Computed values

* Sr2AgCuAs2 (P-6m2), neutral As vacancy defect (Vac_{As}) (next to 3 Cu), 24-atom cell, from the pure elements: DFT-HSE06 (remark: doubtful: it includes the strain energy of another functional's geometry) energy of formation 4.03 eV
* Hf3ZrC2N2 (P4mm), neutral Hf vacancy (site 1 of 3), 32-atom cell, from the pure elements: DFT (LDA) (remark: doubtful: it includes the strain energy of another functional's geometry) energy of formation 8.00 eV
* Ca$_5$Ag$_3$ (Fmmm), neutral Ag interstitial, 32-site supercell, μ_Ag at the Ag-rich limit: DFT-PBEsol energy of formation 0.50 eV
* NaFeAlH$_6$ (P312), neutral Fe vacancy, 72-atom supercell, referenced to the pure elements: r2SCAN+rVV10 (remark: doubtful: it includes the strain energy of another functional's geometry) energy of formation 3.55 eV
* Hf$_4$BC$_3$ (Pm-3m), neutral Hf vacancy (next to 6 C), 32-atom supercell, referenced to the pure elements: DFT-PBEsol energy of formation 10.03 eV
* RhAsP (P1), neutral H interstitial defect, 36-atom supercell, referenced to the pure elements: DFT-HSE06 (remark: doubtful: it includes the strain energy of another functional's geometry) energy of formation 1.16 eV
* HfPd$_2$Si$_2$ (I4/mmm), neutral Pd antisite on the Hf site, 25-atom supercell, referenced to the pure elements: DFT-PBEsol energy of formation 2.05 eV
* Ta3Bi2S6 (P63/mcm), neutral O interstitial, 44-atom cell, from the pure elements: DFT-PBEsol (remark: doubtful) energy of formation -1.34 eV
* CaY$_2$Ag$_6$ (P6/mmm), neutral Y vacancy, 27-atom supercell, referenced to the pure elements: r2SCAN+D3(BJ)-ATM energy of formation 2.49 eV
* CaZnSi (P63/mmc), neutral Zn vacancy, 54-atom cell, from the pure elements: MACE-MPA-0 (machine-learned potential) energy of formation 1.51 eV
* ordered Hf$_{0.5}$Ti$_{0.5}$CoCuAl (P-4m2), neutral Hf vacancy, 32-atom supercell, referenced to the pure elements: DFT-r2SCAN (remark: doubtful: the cells may be in different spin or electronic states, so their differences needn't come from the stated change) energy of formation 1.08 eV
* CoCuIn$_2$ (P6/mmm), neutral In antisite on the Co site, 36-atom supercell, referenced to the pure elements: SevenNet-l3i5 (machine-learned potential) energy of formation 0.46 eV
* Rb2Se5 (C2/m), neutral Rb vacancy, 28-atom cell, Se-rich: DFT-HSE06 (remark: doubtful: it includes the strain energy of another functional's geometry) energy of formation 0.82 eV
* TiNb$_2$Ru$_4$Al (R-3m), neutral Ru antisite on the Al site, 32-atom supercell, referenced to the pure elements: optB88-vdW (remark: doubtful: it includes the strain energy of another functional's geometry) energy of formation 2.47 eV
* Mg$_3$Y$_3$Au$_2$Ga (P-62m), neutral Y vacancy, 27-atom supercell, referenced to the pure elements: DFT-PBEsol energy of formation 2.69 eV
* ordered Ga$_{0.5}$Al$_{0.5}$P$_{0.75}$Sb$_{0.25}$ (P3m1), neutral Al antisite on the Sb site, 32-atom supercell, referenced to the pure elements: DFT-PBEsol (remark: doubtful) energy of formation 0.76 eV